Formula, Symmetry, Case, Theory, Remark, Substitution energy [eV]
monoclinic Pd3IrGe2Si2, Pm, "tin substituting for germanium (site 1 of 2), site fraction 1/8", PET-OMat-S (machine-learned potential), -, 0.32
half-Heusler PtLuSb, F-43m, "lead substituting for antimony, site fraction 1/8", PET-OMat-S (machine-learned potential), -, 1.02
chalcopyrite copper indium selenide, -, "yttrium substituting for indium, site fraction 1/8", BEEF-vdW, doubtful: it includes the strain energy of another functional's geometry, -2.39
orthorhombic Ga3AgAu4La2, C222, "indium substituting for gold (site 2 of 3), site fraction 1/12", MACE-MPA-0 (machine-learned potential), -, 0.38
Pb3S2Se, P4/mmm, "Sb substituting for Pb (next to 5 S and 1 Se), 1 in 12", DFT-r2SCAN, doubtful, 1.47
LaFAt2, R3m, "Te substituting for At (site 1 of 2), 1 in 14", r2SCAN+D3(BJ), -, 2.15
CoPdSi, P4/nmm, "Ga substituting for Si, 1 in 8", DFT-HSE06, doubtful: it includes the strain energy of another functional's geometry, -2.33
monoclinic NiRh2YB, P2/m, "manganese substituting for nickel, site fraction 1/6", PET-OMat-S (machine-learned potential), -, 0.83
orthorhombic Zn4NiSc, Pmma, "tungsten substituting for scandium, site fraction 1/4", DFT-PBEsol, -, 2.80
D03 Fe3Ge, -, "molybdenum substituting for iron (next to 4 Fe and 4 Ge), site fraction 1/24", DFT-PBEsol, -, 0.72
InAl5N3P3, P3m1, "Si substituting for N (site 1 of 3), 1 in 12", TM, -, 3.92
rhombohedral potassium lanthanum sulfide (KLaS2), R-3m, "yttrium substituting for lanthanum, site fraction 1/7", DFT-PBEsol, -, 0.04
Heusler GaMnCo2, -, "cadmium substituting for manganese, site fraction 1/8", DFT-r2SCAN, -, 2.10
Cd3HgZn2S6, P3m1, "Al substituting for Cd (site 1 of 3), 1 in 12", PET-OMAD-S (machine-learned potential), -, -0.91
NiAs-type niobium(II) sulfide, P6_3/mmc, "tellurium substituting for sulfur, site fraction 1/18", SCAN+rVV10, doubtful: it includes the strain energy of another functional's geometry, 2.53
A15 Ta3Au, Pm-3n, "Hf substituting for Ta, 1 in 24", AM05, doubtful: it includes the strain energy of another functional's geometry, -0.39
cotunnite hafnium(IV) oxide, -, "gold substituting for hafnium, site fraction 1/8", DFT-HSE06, doubtful: the cell isn't fully relaxed, 13.52
tetragonal CuCo2Ru, P4/mmm, "iron substituting for copper, site fraction 1/8", DFT-r2SCAN, doubtful: it includes the strain energy of another functional's geometry, 0.58
tetragonal CuSc2Se4, I4_1/amd, "chlorine substituting for selenium, site fraction 1/16", DFT-PBEsol, -, -1.38
tetragonal Hf3GeO8, I-42m, "gallium substituting for germanium, site fraction 1/4", DFT-PBEsol, -, 1.82
tetragonal Pt2Sc2Ba, I4/mmm, "zirconium substituting for scandium, site fraction 1/10", DFT-PBEsol, -, 0.52
Si, Ia-3, "Ru substituting for Si, 1 in 64", r2SCAN+rVV10+SOC, doubtful: it includes the strain energy of another functional's geometry, 0.33
tetragonal ZnRuZr2, P4/mmm, "iridium substituting for ruthenium, site fraction 1/8", DFT-HSE06, -, -0.21
chalcostibite copper antimony disulphide, Pnma, "tungsten substituting for copper, site fraction 1/8", OFR2, doubtful: it includes the strain energy of another functional's geometry, 2.17